Calculated properties

CdZnPdF6 [P-31c]
functional: r²SCAN shifted to the HSE06 gap
refractive index at 589 nm (across c): 1.63
refractive index at 589 nm (along c): 1.59

Ti3Ir2Au [P4/mmm]
functional: r²SCAN
nearest neighbours (Ti–Ir): 2.65 Å
nearest neighbours (Ti–Au): 2.88 Å

TbCd2 [P6/mmm]
functional: r²SCAN
net moment without 4f moments: 0.19 μB per formula unit
magnetisation without 4f moments: 0.031 T
spin polarisation at Fermi level percent without 4f moments: 16

RbK2CaI5 [Immm]
functional: r²SCAN+rVV10 shifted to the HSE06 gap
refractive index at long wavelengths: 1.76
electronic permittivity: 3.10
refractive index at 589 nm: 1.81
birefringence at long wavelengths: 0.011
birefringence at 589 nm: 0.013
Abbe number: 24

SrFe2In9 [P6/mmm]
functional: r²SCAN
log moment slope with log volume: 1.59
hydrostatic bulk modulus: 48.6 GPa

LiTl3Th2Te6 [C2/m]
functional: r²SCAN+rVV10
volume: 35.3 Å³/atom

Na2CaEuF8 [I-4m2]
functional: r²SCAN
formation energy: -3.39 eV/atom

MgMnCu4In2 [P4/mmm]
functional: r²SCAN
reflectance (450 nm): 54 %
reflectance (550 nm): 55 %
reflectance (633 nm): 55 %
reflectance (650 nm): 55 %

K2HgCl4·H2O [Pbam]
functional: r²SCAN shifted to the HSE06 gap
refractive index at long wavelengths: 1.72
electronic permittivity: 2.97
refractive index at 589 nm: 1.76
birefringence at long wavelengths: 0.062
birefringence at 589 nm: 0.070
Abbe number: 30
lab value: refractive index 1.648 (at 589 nm, least principal value)

BaCeAgSe2S [Cmcm]
functional: r²SCAN+rVV10
field gradient Vzz (Ag): -1.91 ×10²¹ V/m²
field gradient's asymmetry (Ag): 0.51
field gradient Vzz (Ba): -1.35 ×10²¹ V/m²
field gradient's asymmetry (Ba): 0.40
quadrupole coupling size (Ba): 7.70 MHz
highest NQR line (Ba): 3.95 MHz

Fe5Si2B [I4/mcm]
functional: r²SCAN
electrons per atom (filled shells, Fe 3d): 6.9
band centre from the Fermi level (filled shells, Fe 3d): -2.74 eV
electrons per atom (filled shells, Si 3p): 3.1
band centre from the Fermi level (filled shells, Si 3p): -4.66 eV
electrons per atom (filled shells, B 2p): 2.7
band centre from the Fermi level (filled shells, B 2p): -4.66 eV

Ba5RhAg2 [C2/c]
functional: r²SCAN
field gradient Vzz (Rh): 2.97 ×10²¹ V/m²
field gradient's asymmetry (Rh): 0.56
field gradient Vzz (Ag): 3.92 ×10²¹ V/m²
field gradient's asymmetry (Ag): 0.63

Nb2CoAs [P2_1/m]
functional: r²SCAN
elastic constant (C44): 137 GPa
elastic constant (C55): 88.6 GPa
elastic constant (C66): 107 GPa
elastic constant (C15): -22.4 GPa
elastic constant (C25): 4.1 GPa
elastic constant (C35): -23.6 GPa

PbCoOsO6 [P312]
functional: r²SCAN+U
field gradient Vzz (Pb): -4.67 ×10²¹ V/m²
field gradient's asymmetry (Pb): 0.00
field gradient Vzz (Co): 1.48 ×10²¹ V/m²
field gradient's asymmetry (Co): 0.00
quadrupole coupling size (Co): 15.0 MHz
highest NQR line (Co): 3.22 MHz

SrPb2CrF8 [P-1]
functional: r²SCAN+U
Curie temperature: 1.6 K
mean field temperature: 8.4 K
Curie Weiss temperature: 8.4 K
magnon bandwidth: 2.2 meV
spin wave stiffness: 0.69 meV Å²
exchange stiffness: 0.01 pJ/m

Hf3NbC4 [Cmmm]
functional: r²SCAN
interband ε2 (0.5 eV): 8.6
interband ε2 (0.75 eV): 8.0
interband ε2 (1 eV): 7.0
interband ε2 (1.25 eV): 6.4
interband ε2 (1.5 eV): 6.3
interband ε2 (2 eV): 9.7

Cu(O2)(SeO3) [P2_12_12_1]
functional: r²SCAN
electron effective mass: 7.50 m_e

Sc2HfAl3 [Imma]
functional: r²SCAN
sizes of spin moments (with spin-orbit coupling, Sc): 0.24 μB
net spin moment (with spin-orbit coupling): 0.75 μB per formula unit

Sc2MgHf [P4/mmm]
functional: r²SCAN
mean Bader basin volume (Sc): 16.0 Å³
mean Bader basin volume (Mg): 26.6 Å³
mean Bader basin volume (Hf): 35.2 Å³

TmRhIn [P-62m]
functional: r²SCAN
colour CIELAB (L*): 74
colour CIELAB (a*): 4
colour CIELAB (b*): -6
colour CIELAB (C*): 7

Li4Pt [I4/m]
functional: r²SCAN
absorption of a small sphere in water (400 to 700 nm): 34 μm²/μm³
absorption of a small sphere in water (700 to 1350 nm): 3.7 μm²/μm³

ScTi3Ir4 [P4/mmm]
functional: r²SCAN
electrons per atom (filled shells, Sc 3d): 1.9
band centre from the Fermi level (filled shells, Sc 3d): -3.01 eV
electrons per atom (filled shells, Ti 3d): 2.8
band centre from the Fermi level (filled shells, Ti 3d): -3.05 eV
electrons per atom (filled shells, Ir 5d): 8.0
band centre from the Fermi level (filled shells, Ir 5d): -3.60 eV

EuAgTiO4 [Pbcm]
functional: r²SCAN
sunlight absorbed by an opaque piece: 83 %
daylight through a 10 nm film: 86 %
width of hyperbolic range: 0.00 eV
mean interband ε2 from 800 to 2500 nm: 1.6

Sc2Cu4Ga3Al [P-4m2]
functional: r²SCAN
interband ε2 (3 eV): 15
interband ε2 (5 eV): 7.0

Ti5Mo [P-1]
functional: r²SCAN
width of hyperbolic range: 0.00 eV
mean interband ε2 from 800 to 2500 nm: 50

KYSeS [R3m]
functional: r²SCAN+rVV10 shifted to the HSE06 gap
onset of direct absorption at 1 per μm: 3.73 eV
calculated onset above band gap: 0.82 eV
onset of direct absorption at 10 per μm: 3.86 eV
direct absorption at 589 nm: 0.00 per μm
efficiency of an ideal solar cell 0.5 μm thick by direct absorption: 0.3 %

CaMnAs2 [P4/nmm]
functional: r²SCAN
plasma frequency: 4.43 eV
rms Fermi velocity: 8.93 ×10⁵ m/s
resistivity times mean free path: 33.3 ×10⁻¹⁶ Ω m²
lowest plasma frequency: 0.18 eV
highest plasma frequency: 5.42 eV
resistivity times mean free path along best axis: 22.3 ×10⁻¹⁶ Ω m²

MgAu2In [Fm-3m]
functional: r²SCAN
colour CIELAB (L*): 94
colour CIELAB (a*): -1
colour CIELAB (b*): 2
colour CIELAB (C*): 2

Cs3FeSe3 [Cmce]
functional: r²SCAN+rVV10
electron effective mass: 34.00 m_e

Fe3Pd2 [P4/mmm]
functional: r²SCAN
mean Bader basin volume (Fe): 11.4 Å³
mean Bader basin volume (Pd): 16.4 Å³

C4H8N2O6U [C2/c]
functional: r²SCAN+rVV10
mean Bader basin volume (N): 12.3 Å³
mean Bader basin volume (H): 5.1 Å³
mean Bader basin volume (U): 14.7 Å³
mean Bader basin volume (C): 8.1 Å³
mean Bader basin volume (O): 14.7 Å³

NdCrB4 [Pbam]
functional: r²SCAN
resistivity times mean free path along worst axis: 193 ×10⁻¹⁶ Ω m²